Calculated properties

PBEsol (partly with r2SCAN force constants) + T-matrix and Boltzmann transport predicts that a substitutional Al impurity at the Zn site in ZnInGaO4 [R3m] (ordered model, charge +1, no free-carrier scattering, 1e20 defects/cm³, 300 K, relaxation-time approximation) (remark: the same calculation in r2SCAN missed its lab check on dopants that give free carriers; the defect's scattering is probably a little low; the real, disordered material conducts heat much less well) has a phonon mean free path (MFP) at which cumulative κ reaches 50% of the total of 200 nm.